Simulation summary

With DFT-r2SCAN, we obtain for Br incorporated on the B sublattice in CuAl2-type Cr2B (1 out of 8) a density of states N(E) averaged over approximately EF ± 0.4 eV of 0.805 states/eV per atom.
With r2SCAN-L, we obtain for Sr2Au2Ge3 (Cmcm) a density of states N(E) averaged over approximately EF ± 0.4 eV of 0.331 states/eV per atom.
Calculations on Cu substituting for Zn in Y3ZnN (Pnma) (1 in 8) with DFT-PBEsol (remark: doubtful: the average over energy may be far from the value at the Fermi level itself, and can even change the other way) yield a density of states N(E) averaged over approximately EF ± 0.4 eV of 0.460 states/eV per atom.
Calculations on a neutral Sc vacancy (10-fold site) in Sc3Si5 (P1) (32-atom cell) with SCAN+rVV10 yield a density of states N(E) averaged over approximately EF ± 0.4 eV of 0.333 states/eV per atom.